Relaxed structures from a DFT study of SiH3SiH2 adsorbed on Si-terminated tetragonal MoSi2(112) precovered with 14.5 F per nm²

They can include metastable forms and reference structures, such as a clean host or a free molecule. Learned potentials proposed many of the starting structures, and made any amorphous part.

A slab (F18H5Mo24Si62), relaxed in rev-vdW-DF2 with the first 48 atoms held:
109
Lattice="12.8556 0 0 -3.222 9.6417 0 0 0 27.5" pbc="T T F"
Si 3.178 3.18 6
Si 9.606 3.18 6
Si -0.039 6.394 6
Si 6.389 6.394 6
Si 3.172 9.608 6
Si 9.6 9.608 6
Si 5.609 2.397 6.673
Si 12.036 2.397 6.673
Si 2.392 5.611 6.673
Si 8.82 5.611 6.673
Si -0.825 8.825 6.673
Si 5.603 8.825 6.673
Mo 1.581 1.583 7.321
Mo 8.009 1.583 7.321
Mo 4.793 4.797 7.321
Mo 11.22 4.797 7.321
Mo 1.576 8.011 7.321
Mo 8.004 8.011 7.321
Si 3.982 0.769 7.968
Si 10.41 0.769 7.968
Si 0.765 3.983 7.968
Si 7.193 3.983 7.968
Si 3.977 7.197 7.968
Si 10.404 7.197 7.968
Si 3.196 3.199 8.641
Si 9.624 3.199 8.641
Si -0.02 6.413 8.641
Si 6.407 6.413 8.641
Si 3.191 9.627 8.641
Si 9.619 9.627 8.641
Mo 5.597 2.385 9.289
Mo 12.024 2.385 9.289
Mo 2.38 5.599 9.289
Mo 8.808 5.599 9.289
Mo -0.836 8.813 9.289
Mo 5.591 8.813 9.289
Si 1.57 1.571 9.937
Si 7.997 1.571 9.937
Si 4.781 4.785 9.937
Si 11.209 4.785 9.937
Si 1.564 7.999 9.937
Si 7.992 7.999 9.937
Si 4 0.787 10.609
Si 10.428 0.787 10.609
Si 0.784 4.001 10.609
Si 7.212 4.001 10.609
Si 3.995 7.215 10.609
Si 10.423 7.215 10.609
Mo 3.196 3.195 11.238
Mo 9.609 3.172 11.198
Mo 6.378 6.393 11.216
Mo 3.177 9.596 11.211
Mo 9.597 9.617 11.231
Mo -0.026 6.42 11.292
Si 5.563 2.373 11.884
Si 5.591 8.72 11.942
Si 11.982 2.385 12.023
Si 8.743 5.536 12.045
Si 2.424 5.572 11.959
Si -0.893 8.831 12.033
Si 8.001 1.558 12.393
Si 7.999 8.032 12.443
Si 1.6 1.629 12.476
Si 11.182 4.808 12.477
Si 1.65 8.062 12.531
Si 4.893 4.85 12.643
Mo 4.046 0.829 13.159
Mo 10.379 0.825 13.215
Mo 7.23 3.836 13.171
Mo 0.836 4.074 13.159
Mo 10.367 7.268 13.234
Mo 3.965 7.201 13.256
Si -0.302 6.22 13.848
Si 2.889 2.869 14.081
Si 2.846 9.344 14.293
Si 5.298 9.195 14.416
Si 5.653 2.418 14.472
Si 8.739 2.419 14.507
Si 8.73 9.055 14.465
Si 2.337 5.661 14.618
F 0.017 2.977 14.973
F 9.242 6.142 15.023
F -0.089 9.535 15.031
Si 11.36 2.256 15.052
Si 7.879 5.17 15.116
F 0.542 7.055 15.074
Si -1.519 8.674 15.07
F 0.794 0.442 15.311
F 10.587 3.715 15.298
Si 4.922 6.392 15.4
F 6.727 6.544 15.477
F 2.724 2.67 15.691
F 4.947 4.818 15.807
F 2.496 9.048 15.857
F 8.46 8.535 15.964
F 5.591 9.102 16.002
F 8.514 2.122 16.075
F 5.611 2.261 16.072
F 11.433 1.692 16.54
F -1.512 8.071 16.542
F 7.983 4.748 16.648
F 4.584 6.982 16.842
H 0.604 4.666 16.913
Si 1.919 5.383 17.002
H 2.938 4.459 17.574
H 0.715 8.274 17.816
Si 1.657 7.278 18.382
H 2.964 7.9 18.716
H 1.056 6.68 19.615

A slab (F18H5Mo24Si62), relaxed in rev-vdW-DF2 with the first 48 atoms held:
109
Lattice="12.8556 0 0 -3.222 9.6417 0 0 0 27.5" pbc="T T F"
Si 3.178 3.18 6
Si 9.606 3.18 6
Si -0.039 6.394 6
Si 6.389 6.394 6
Si 3.172 9.608 6
Si 9.6 9.608 6
Si 5.609 2.397 6.673
Si 12.036 2.397 6.673
Si 2.392 5.611 6.673
Si 8.82 5.611 6.673
Si -0.825 8.825 6.673
Si 5.603 8.825 6.673
Mo 1.581 1.583 7.321
Mo 8.009 1.583 7.321
Mo 4.793 4.797 7.321
Mo 11.22 4.797 7.321
Mo 1.576 8.011 7.321
Mo 8.004 8.011 7.321
Si 3.982 0.769 7.968
Si 10.41 0.769 7.968
Si 0.765 3.983 7.968
Si 7.193 3.983 7.968
Si 3.977 7.197 7.968
Si 10.404 7.197 7.968
Si 3.196 3.199 8.641
Si 9.624 3.199 8.641
Si -0.02 6.413 8.641
Si 6.407 6.413 8.641
Si 3.191 9.627 8.641
Si 9.619 9.627 8.641
Mo 5.597 2.385 9.289
Mo 12.024 2.385 9.289
Mo 2.38 5.599 9.289
Mo 8.808 5.599 9.289
Mo -0.836 8.813 9.289
Mo 5.591 8.813 9.289
Si 1.57 1.571 9.937
Si 7.997 1.571 9.937
Si 4.781 4.785 9.937
Si 11.209 4.785 9.937
Si 1.564 7.999 9.937
Si 7.992 7.999 9.937
Si 4 0.787 10.609
Si 10.428 0.787 10.609
Si 0.784 4.001 10.609
Si 7.212 4.001 10.609
Si 3.995 7.215 10.609
Si 10.423 7.215 10.609
Mo 9.602 3.178 11.228
Mo -0.039 6.4 11.223
Mo 6.392 6.396 11.209
Mo 3.185 9.61 11.204
Mo 9.591 9.61 11.216
Mo 3.197 3.198 11.271
Si 5.594 2.366 11.947
Si 5.577 8.747 11.919
Si 11.956 2.362 12.047
Si 8.785 5.542 11.968
Si 2.329 5.636 12.032
Si -0.864 8.773 12.044
Si 8.021 8.03 12.406
Si 1.56 1.576 12.452
Si 8.017 1.561 12.468
Si 4.839 4.828 12.486
Si -1.601 4.855 12.497
Si 1.655 8.076 12.52
Mo 4.034 0.813 13.131
Mo 10.382 0.738 13.239
Mo 0.793 4.019 13.207
Mo 7.21 3.968 13.182
Mo 4.067 7.211 13.183
Mo 10.354 7.228 13.244
Si 2.996 2.92 13.803
Si 2.946 9.4 14.229
Si 5.915 5.82 14.444
Si 8.836 2.604 14.527
Si -0.655 5.95 14.475
Si 8.791 8.932 14.489
Si 5.437 9.003 14.504
Si 5.88 2.182 14.581
Si 8.7 5.713 14.584
F 0.613 6.974 14.949
F -0.039 2.866 14.999
F -0.032 9.464 14.969
Si 11.382 2.019 15.07
Si 2.032 5.103 15.081
F 3.061 6.398 15.056
F 7.259 6.834 15.079
Si -1.485 8.624 15.052
F 0.884 0.445 15.209
F 10.436 3.481 15.182
F 3.494 3.973 15.235
F 2.503 8.908 15.727
F -0.999 5.389 15.945
F 5.41 5.518 15.95
F 8.531 2.193 16.066
F 8.952 5.361 16.132
F 8.591 8.655 16.066
F 5.486 8.867 16.108
F 11.408 1.646 16.613
F 1.672 4.995 16.622
F -1.414 8.166 16.575
H 2.479 1.985 16.675
Si 5.686 2.163 16.975
H 6.159 3.509 17.406
H 6.606 1.111 17.49
Si 3.497 1.713 17.735
H 3.403 0.281 18.131
H 3.208 2.601 18.899

A slab (F18H5Mo24Si62), relaxed in rev-vdW-DF2 with the first 48 atoms held:
109
Lattice="12.8556 0 0 -3.222 9.6417 0 0 0 27.5" pbc="T T F"
Si 3.178 3.18 6
Si 9.606 3.18 6
Si -0.039 6.394 6
Si 6.389 6.394 6
Si 3.172 9.608 6
Si 9.6 9.608 6
Si 5.609 2.397 6.673
Si 12.036 2.397 6.673
Si 2.392 5.611 6.673
Si 8.82 5.611 6.673
Si -0.825 8.825 6.673
Si 5.603 8.825 6.673
Mo 1.581 1.583 7.321
Mo 8.009 1.583 7.321
Mo 4.793 4.797 7.321
Mo 11.22 4.797 7.321
Mo 1.576 8.011 7.321
Mo 8.004 8.011 7.321
Si 3.982 0.769 7.968
Si 10.41 0.769 7.968
Si 0.765 3.983 7.968
Si 7.193 3.983 7.968
Si 3.977 7.197 7.968
Si 10.404 7.197 7.968
Si 3.196 3.199 8.641
Si 9.624 3.199 8.641
Si -0.02 6.413 8.641
Si 6.407 6.413 8.641
Si 3.191 9.627 8.641
Si 9.619 9.627 8.641
Mo 5.597 2.385 9.289
Mo 12.024 2.385 9.289
Mo 2.38 5.599 9.289
Mo 8.808 5.599 9.289
Mo -0.836 8.813 9.289
Mo 5.591 8.813 9.289
Si 1.57 1.571 9.937
Si 7.997 1.571 9.937
Si 4.781 4.785 9.937
Si 11.209 4.785 9.937
Si 1.564 7.999 9.937
Si 7.992 7.999 9.937
Si 4 0.787 10.609
Si 10.428 0.787 10.609
Si 0.784 4.001 10.609
Si 7.212 4.001 10.609
Si 3.995 7.215 10.609
Si 10.423 7.215 10.609
Mo 3.188 3.185 11.226
Mo 9.595 3.176 11.226
Mo -0.033 6.405 11.23
Mo 6.389 6.383 11.221
Mo 3.18 9.611 11.204
Mo 9.595 9.61 11.237
Si 2.353 5.601 11.916
Si 5.591 8.745 11.921
Si 5.557 2.356 11.959
Si 11.971 2.377 12.036
Si -0.865 8.791 12.042
Si 8.764 5.531 12.07
Si 7.988 1.57 12.429
Si 8.024 8 12.433
Si 1.603 1.614 12.477
Si -1.608 4.848 12.479
Si 4.81 4.78 12.461
Si 1.651 8.084 12.512
Mo 4.036 0.816 13.147
Mo 4.014 7.175 13.146
Mo 10.372 0.777 13.236
Mo 0.83 4.066 13.168
Mo 7.166 3.928 13.252
Mo 10.419 7.259 13.264
Si 2.879 2.868 14.094
Si -0.438 5.987 14.32
Si 2.926 9.345 14.277
Si 8.787 9.014 14.432
Si 8.791 2.448 14.522
Si 2.324 5.786 14.522
Si 5.567 5.783 14.508
Si 5.37 9.016 14.473
Si 5.739 2.226 14.647
F 0.855 7.04 14.921
F -0.038 2.971 14.984
F 9.498 6.106 15.04
F 0.005 9.497 15.012
Si 11.383 2.126 15.059
Si 8.097 5.211 15.108
Si -1.462 8.701 15.086
F 10.418 3.53 15.249
F 0.916 0.502 15.278
F 7.091 6.631 15.344
F 2.747 2.77 15.715
F -0.831 5.485 15.804
F 2.534 8.854 15.787
F 5.125 5.234 15.965
F 8.597 8.587 15.975
F 8.524 2.051 16.067
F 2.461 5.528 16.098
F 5.523 8.786 16.061
F 11.452 1.653 16.575
F 8.167 4.748 16.628
F -1.403 8.161 16.579
Si 5.46 1.925 17.042
H 4.285 1.011 17.133
H 6.675 1.175 17.475
H 3.769 4.368 18.245
Si 5.085 3.728 18.507
H 6.191 4.72 18.513
H 5.043 3.027 19.828

A slab (F18H5Mo24Si62), relaxed in rev-vdW-DF2 with the first 48 atoms held:
109
Lattice="12.8556 0 0 -3.222 9.6417 0 0 0 27.5" pbc="T T F"
Si 3.178 3.18 6
Si 9.606 3.18 6
Si -0.039 6.394 6
Si 6.389 6.394 6
Si 3.172 9.608 6
Si 9.6 9.608 6
Si 5.609 2.397 6.673
Si 12.036 2.397 6.673
Si 2.392 5.611 6.673
Si 8.82 5.611 6.673
Si -0.825 8.825 6.673
Si 5.603 8.825 6.673
Mo 1.581 1.583 7.321
Mo 8.009 1.583 7.321
Mo 4.793 4.797 7.321
Mo 11.22 4.797 7.321
Mo 1.576 8.011 7.321
Mo 8.004 8.011 7.321
Si 3.982 0.769 7.968
Si 10.41 0.769 7.968
Si 0.765 3.983 7.968
Si 7.193 3.983 7.968
Si 3.977 7.197 7.968
Si 10.404 7.197 7.968
Si 3.196 3.199 8.641
Si 9.624 3.199 8.641
Si -0.02 6.413 8.641
Si 6.407 6.413 8.641
Si 3.191 9.627 8.641
Si 9.619 9.627 8.641
Mo 5.597 2.385 9.289
Mo 12.024 2.385 9.289
Mo 2.38 5.599 9.289
Mo 8.808 5.599 9.289
Mo -0.836 8.813 9.289
Mo 5.591 8.813 9.289
Si 1.57 1.571 9.937
Si 7.997 1.571 9.937
Si 4.781 4.785 9.937
Si 11.209 4.785 9.937
Si 1.564 7.999 9.937
Si 7.992 7.999 9.937
Si 4 0.787 10.609
Si 10.428 0.787 10.609
Si 0.784 4.001 10.609
Si 7.212 4.001 10.609
Si 3.995 7.215 10.609
Si 10.423 7.215 10.609
Mo 3.163 3.171 11.24
Mo 9.601 3.189 11.213
Mo -0.028 6.389 11.241
Mo 3.163 9.607 11.216
Mo 6.41 6.405 11.289
Mo 9.603 9.614 11.259
Si -0.804 8.756 11.891
Si 5.543 2.343 12.034
Si 11.947 2.391 11.977
Si 8.822 5.565 12.012
Si 5.531 8.81 11.984
Si 2.344 5.552 12.052
Si 8.002 1.628 12.422
Si 11.243 4.803 12.449
Si 1.549 1.578 12.467
Si 4.794 4.783 12.473
Si 1.617 8.022 12.482
Si 8.039 8.047 12.535
Mo -2.38 7.238 13.144
Mo 10.362 0.772 13.171
Mo 7.25 4.006 13.215
Mo 4.02 7.237 13.169
Mo 3.964 0.75 13.255
Mo 0.779 3.983 13.262
Si 6.196 6.208 13.832
Si 9.62 9.562 13.788
Si -0.558 5.975 14.268
Si 9.109 2.526 14.392
Si 2.659 9.096 14.403
Si 2.455 2.459 14.483
Si -0.891 8.921 14.526
Si 5.497 8.931 14.638
F 7.138 0.594 14.868
Si 11.676 1.546 15.035
F -0.376 3.004 15.049
F 6.243 3.063 15.034
Si 8.585 5.069 15.022
Si 4.928 2.044 15.111
F 10.037 4.066 15.112
Si 1.852 5.3 15.053
F 3.323 6.066 15.052
F 9.475 6.473 15.051
F 7.02 6.977 15.102
F 0.992 6.808 15.164
F 3.891 3.443 15.392
F -0.99 5.602 15.792
F 1.897 2.01 15.938
F 8.701 2.216 15.937
F 2.452 8.624 15.943
F -0.955 8.746 16.124
F 8.132 4.983 16.544
F 11.597 1.293 16.604
F 5.044 1.589 16.631
F 1.771 4.845 16.575
H 5.26 5.492 16.92
Si 5.649 8.665 17.01
H 7.113 8.77 17.287
H 8.152 0.171 17.638
Si 4.875 6.605 17.84
H 3.397 6.623 18.014
H 5.538 6.379 19.158

A slab (F18Mo24Si60), relaxed in rev-vdW-DF2 with the first 48 atoms held:
102
Lattice="12.8556 0 0 -3.222 9.6417 0 0 0 27.5" pbc="T T F"
Si 3.178 3.18 6
Si 9.606 3.18 6
Si -0.039 6.394 6
Si 6.389 6.394 6
Si 3.172 9.608 6
Si 9.6 9.608 6
Si 5.609 2.397 6.673
Si 12.036 2.397 6.673
Si 2.392 5.611 6.673
Si 8.82 5.611 6.673
Si -0.825 8.825 6.673
Si 5.603 8.825 6.673
Mo 1.581 1.583 7.321
Mo 8.009 1.583 7.321
Mo 4.793 4.797 7.321
Mo 11.22 4.797 7.321
Mo 1.576 8.011 7.321
Mo 8.004 8.011 7.321
Si 3.982 0.769 7.968
Si 10.41 0.769 7.968
Si 0.765 3.983 7.968
Si 7.193 3.983 7.968
Si 3.977 7.197 7.968
Si 10.404 7.197 7.968
Si 3.196 3.199 8.641
Si 9.624 3.199 8.641
Si -0.02 6.413 8.641
Si 6.407 6.413 8.641
Si 3.191 9.627 8.641
Si 9.619 9.627 8.641
Mo 5.597 2.385 9.289
Mo 12.024 2.385 9.289
Mo 2.38 5.599 9.289
Mo 8.808 5.599 9.289
Mo -0.836 8.813 9.289
Mo 5.591 8.813 9.289
Si 1.57 1.571 9.937
Si 7.997 1.571 9.937
Si 4.781 4.785 9.937
Si 11.209 4.785 9.937
Si 1.564 7.999 9.937
Si 7.992 7.999 9.937
Si 4 0.787 10.609
Si 10.428 0.787 10.609
Si 0.784 4.001 10.609
Si 7.212 4.001 10.609
Si 3.995 7.215 10.609
Si 10.423 7.215 10.609
Mo 9.593 3.175 11.229
Mo -0.035 6.403 11.232
Mo 6.391 6.379 11.223
Mo 3.183 9.61 11.216
Mo 9.593 9.608 11.239
Mo 3.192 3.189 11.255
Si 5.548 2.386 11.84
Si 2.349 5.609 11.925
Si 5.589 8.736 11.919
Si 11.974 2.375 12.038
Si 8.774 5.536 12.048
Si -0.871 8.781 12.029
Si 8.027 1.552 12.439
Si 8.021 7.993 12.432
Si 1.588 1.606 12.484
Si -1.609 4.843 12.483
Si 4.813 4.792 12.48
Si 1.641 8.079 12.51
Mo 4.024 0.8 13.14
Mo 10.379 0.771 13.246
Mo 0.829 4.065 13.172
Mo 4.006 7.18 13.168
Mo 7.188 3.939 13.26
Mo 10.417 7.261 13.265
Si 2.907 2.879 14.045
Si 5.913 2.045 14.21
Si -0.441 5.987 14.318
Si 2.928 9.259 14.32
Si 8.787 8.993 14.429
Si 8.842 2.479 14.546
Si 2.313 5.788 14.543
Si 5.538 5.766 14.549
Si 5.402 9.001 14.48
F 0.855 7.041 14.94
F -0.049 2.974 15.004
F 0 9.501 15.004
Si 11.406 2.081 15.076
Si 8.089 5.229 15.138
F 9.492 6.114 15.052
Si -1.467 8.706 15.093
F 0.93 0.512 15.302
F 10.375 3.475 15.296
F 7.073 6.629 15.384
F 3.056 2.876 15.662
F -0.848 5.473 15.795
F 2.508 9.027 15.872
F 8.42 2.025 16.04
F 5.14 5.154 15.985
F 8.601 8.576 15.975
F 2.46 5.537 16.117
F 5.529 8.786 16.069
F 11.467 1.621 16.594
F 8.171 4.746 16.648
F -1.397 8.15 16.577
